Compound & System & Method & Remark & Result \\
\hline
CH$_3$C(O)CHC(CH$_2$)O adsorbed on the Cu(111) surface & - & optB88-vdW//rev-vdW-DF2 & the same calculation in rev-vdW-DF2 missed its lab check & formation energy (against CH4(g), H2O(g) and H2(g)) 5.48 eV \\
V_O defect in the interface region of a-Al$_2$O$_3$ on a-InGaZn$_4$O$_7$ & 3.7 Å into the amorphous InGaZn4O7 from interface 1, at a site bonded to 1 In + 3 Zn, Fermi level at the VBM of amorphous InGaZn4O7, against O2 molecules & HISS & one site in one model; not converged with the cell's size; a lower structure may be missing; not checked against measurements & formation energy (charge +2) -1.89 eV \\
Ni(Me-amd) adsorbed on Ni-terminated δ-Ni2Si(100) (axes b < a < c) & Me-amd: N,N'-dimethylacetamidinate & r2SCAN+rVV10//rev-vdW-DF2 & the same calculation in rev-vdW-DF2 missed its lab check & formation energy (against Ni(s), CH4(g), NH3(g) and H2(g)) 3.29 eV \\
an O vacancy near the interface of amorphous ZrO2 on amorphous Al2O3 & 5.4 Å into the amorphous ZrO2 from interface 1, at a site bonded to 3 Zr, Fermi level at the VBM of amorphous ZrO2, against O2 molecules & r²SCAN & one site in one model; a lower structure may be missing; not checked against measurements & formation energy (charge +2) -0.64 eV \\
F dopant at the O site of amorphous In-Zn-O with cation ratio In:Zn = 1:2 & mean over 3 sites with 2 In + 1 Zn around the defect's anion, Fermi level at the conduction band minimum, against ½F2 and ½O2 & HSE & a learned potential made the glass; not checked against measurements; the sites that gave a value needn't be typical; some sites trap no further electrons; some of its traps are shallow in r2SCAN, and may ionise in a larger cell & formation energy (charge -1) 0.97 eV \\
amorphous In-Ga-O (In:Ga = 1:1) containing one interstitial O$_2$ molecule & at a site beside a void where it rests at charge 0 as a triplet O2 molecule, with O bonded to no metal, and O bonded to no metal, Fermi level at the conduction band minimum, against O2 gas & DD-PBE0 & a learned potential made the glass; not checked against measurements, and a related check on crystals missed; without dispersion; one site in one model & formation energy (charge 0) 1.19 eV; formation energy (charge -1) 0.13 eV; formation energy (charge -2) -1.09 eV \\
CH$_3$CH adsorbed on the Ru(10-15) surface & - & rev-vdW-DF2 & this method missed its lab check & formation energy (against CH4(g) and H2(g)) 0.89 eV \\
Mo((CH3)3CN)(N(CH3)2) adsorbed on Mo(321) & - & RPBE//rev-vdW-DF2 & the same calculation in rev-vdW-DF2 missed its lab check; a ligand is bound by another atom than usual & formation energy (against Mo(s), CH4(g), NH3(g) and H2(g)) 4.71 eV \\
Si-precovered Ir(111) (16.5 Si per nm²) with adsorbed IrCl & 1.03 nm² cell & RPBE//rev-vdW-DF2 & the same calculation in rev-vdW-DF2 missed its lab check on clean surfaces; the surface itself rearranges; the layer rearranges into a lower form than its reference; an adsorbed state may be short-lived; the layer is metastable & formation energy (against Ir(s), HCl(g) and H2(g)) -1.71 eV; change in adsorption energy from the clean surface (positive if weaker) -1.81 eV \\
nitrogen vacancy (V_N) in the vicinity of the Si$_3$N$_4$/Si(001) interface & 0.3 Å into the amorphous Si3N4 from interface 1, at a site bonded to 3 Si, Fermi level at the VBM of Si, against N2 molecules & HISS & one site in one model; a nearby site is lower; a lower state of another sort isn't counted; not checked against measurements & formation energy (charge +1) 3.34 eV \\
CH$_2$CHCHC on Si-terminated hexagonal MoSi$_2$(10-11) & - & optB88-vdW//rev-vdW-DF2 & the same calculation in rev-vdW-DF2 missed its lab check & formation energy (against CH4(g) and H2(g)) 4.11 eV \\
oxygen interstitial defect in a-In-Zn-O, In/Zn = 1/3 & at a site where it rests at charge 0 as a peroxide ion, with O bonded to Zn at 2.12 Å, In at 2.16 Å, and O bonded to Zn at 1.99 Å, Zn at 2.04 Å, Zn at 2.13 Å, Fermi level at the conduction band minimum, against ½O2 & HSE & a learned potential made the glass; not checked against measurements, and a related check on crystals missed; a single hole may be bound too weakly; one site in one model & formation energy (charge -1) 0.31 eV \\
AlH$_2$(N(CH$_3$)$_3$) on Co(0001) & - & RPBE//rev-vdW-DF2 & the same calculation in rev-vdW-DF2 missed its lab check & formation energy (against Al(s), CH4(g), NH3(g) and H2(g)) 1.94 eV \\
AlCpCl adsorbed on Al-terminated RuAl(100) & - & r2SCAN+rVV10//rev-vdW-DF2 & the same calculation in rev-vdW-DF2 missed its lab check & formation energy (against Al(s), CH4(g), HCl(g) and H2(g)) 4.27 eV \\
O_i in low-density a-InGaZnO$_4$ (ρ = 5.53 g/cm³) & at a site where it rests at charge 0 as a peroxide ion, with O bonded to Zn at 1.98 Å, In at 2.17 Å, and O bonded to Ga at 1.99 Å, Zn at 2.05 Å, In at 2.57 Å, Fermi level at the conduction band minimum, against ½O2 & HSE06 (relaxed in HSE06) & a learned potential made the glass; not checked against measurements, and a related check on crystals missed; one site in one model & formation energy (charge 0) 1.01 eV; formation energy (charge -1) 0.43 eV; formation energy (charge -2) -0.83 eV \\
cyclo[CCCHCHCCHCHCH]* on Rh(111) & - & RPBE//rev-vdW-DF2 & the same calculation in rev-vdW-DF2 missed its lab check & formation energy (against CH4(g) and H2(g)) 10.96 eV \\
NH$_2$* on Si-terminated Mo$_3$Si(110) & - & r2SCAN+rVV10//rev-vdW-DF2 & the same calculation in rev-vdW-DF2 missed its lab check & formation energy (against NH3(g) and H2(g)) -0.90 eV \\
AlFI(ads) on NiAl(110) with Al/Ni termination & - & rev-vdW-DF2 & this method missed its lab check & formation energy (against Al(s), HF(g), HI(g) and H2(g)) -3.67 eV \\
F interstitial in 10:1:1 (In:Ga:Zn) amorphous In-Ga-Zn oxide & at a site where it rests at charge -1 as a fluoride ion, with F bonded to In at 2.14 Å, In at 2.17 Å, Fermi level at the conduction band minimum, against ½F2 & HISS & a learned potential made the glass; not checked against measurements; one site in one model & formation energy (charge -1) -3.00 eV \\
interstitial H near the interface of HfO2/SiO2 on Si(001) & 1.6 Å into the amorphous SiO2 from interface 1, the upper (001) face of Si against SiO2, bonded to 1 Si at charge +1, bonded to 1 Si at charge -1, Fermi level at the VBM of Si, against H2 molecules & r²SCAN & one site in one model; not checked against measurements & formation energy (charge -1) 1.01 eV \\
Ta(CO)4 adsorbed on Si-terminated TaSi2(10-12) & - & optB88-vdW//rev-vdW-DF2 & the same calculation in rev-vdW-DF2 missed its lab check; the surface itself rearranges & formation energy (against Ta(s), CH4(g), H2O(g) and H2(g)) 5.64 eV \\
tmm adsorbed on Al-terminated θ-CuAl2(001) & tmm: trimethylenemethane & RPBE//rev-vdW-DF2 & the same calculation in rev-vdW-DF2 missed its lab check & formation energy (against CH4(g) and H2(g)) 3.64 eV \\
O-site F dopant in amorphous InGaZnO (In/Ga/Zn = 1/2/1) & at an O site originally bonded to Ga at 1.84 Å, Ga at 1.87 Å, Zn at 2.33 Å, Fermi level at the conduction band minimum, against ½F2 and ½O2 & HSE & a learned potential made the glass; not checked against measurements; one site in one model & formation energy (charge +1) -1.14 eV \\
Al(CH3)Cp adsorbed on Al/Rh-terminated RhAl(110) & - & optB88-vdW//rev-vdW-DF2 & the same calculation in rev-vdW-DF2 missed its lab check & formation energy (against Al(s), CH4(g) and H2(g)) 3.96 eV \\
O$_2$ interstitial in amorphous In$_2$O$_3$ & at a site beside a void where it rests at charge 0 as a triplet O2 molecule, with O bonded to no metal, and O bonded to In at 2.54 Å, Fermi level at the conduction band minimum, against O2 gas & HISS & a learned potential made the glass; not checked against measurements, and a related check on crystals missed; without dispersion; one site in one model & formation energy (charge 0) 1.02 eV; formation energy (charge -1) 0.08 eV; formation energy (charge -2) -0.25 eV \\
O interstitial in 2:1:2 (In:Ga:Zn) amorphous In-Ga-Zn oxide & at a site where it rests at charge 0 as a peroxide ion, with O bonded to Ga at 1.93 Å, In at 2.32 Å, In at 2.50 Å, and O bonded to Ga at 1.99 Å, Zn at 2.05 Å, Fermi level at the conduction band minimum, against ½O2 & HSE & a learned potential made the glass; not checked against measurements, and a related check on crystals missed; one site in one model; includes a lasting rearrangement of the glass & formation energy (charge -2) -0.43 eV \\
H at an O vacancy site in amorphous In Ga oxide with In and Ga in the atomic ratio 3:1 & mean over sites, Fermi level at the conduction band minimum, against ½O2 and ½H2 & HSE & a learned potential made the glass; not checked against measurements; some of its traps are shallow in r2SCAN, and may ionise in a larger cell & formation energy (charge -1) 4.93 eV \\
Co(CH3N(CH3)CH2CHN(CH3)CH3)Cl2 adsorbed on Al/Co-terminated CoAl(110) & - & RPBE//rev-vdW-DF2 & the same calculation in rev-vdW-DF2 missed its lab check; some starts fell apart, so it may be short-lived & formation energy (against Co(s), CH4(g), NH3(g), HCl(g) and H2(g)) 6.87 eV \\
B2(ads) on NiSi(111) with Ni/Si termination & - & r2SCAN+rVV10//rev-vdW-DF2 & the same calculation in rev-vdW-DF2 missed its lab check & formation energy (against BH3(g) and H2(g)) -1.38 eV \\
interstitial H atom in the vicinity of the a-HfO$_2$/a-In$_2$O$_3$ interface & 0.9 Å into the amorphous HfO2 from interface 2, bonded to 1 O at charge +1, bonded to 2 In at charge -1, Fermi level at the VBM of amorphous In2O3, against H2 molecules & HISS & one site in one model; not converged with the cell's size; not checked against measurements & formation energy (charge +1) -4.14 eV \\
N vacancy near the interface of SiO$_2$ on the polar faces of GaN & 1.3 Å into the GaN from interface 1, the Ga face, (0001), of GaN against SiO2, at a site bonded to 4 Ga, Fermi level at the VBM of GaN, against N2 molecules & HISS & one site in one model; the defect moves or rebonds away from this site; includes a wider rearrangement of the stack; not converged with the cell's size; not checked against measurements & formation energy (charge +3) -4.47 eV; formation energy (charge +2) -2.04 eV \\
Si vacancy near the interface of SiO2 on 4H-SiC(11-20) & 0.7 Å into the 4H-SiC from interface 2, at a site bonded to 3 C + 1 O, Fermi level at the VBM of 4H-SiC, against Si & HSE & one site in one model; the defect moves or rebonds away from this site; includes a wider rearrangement of the stack; not checked against measurements & formation energy (charge +1) 1.61 eV \\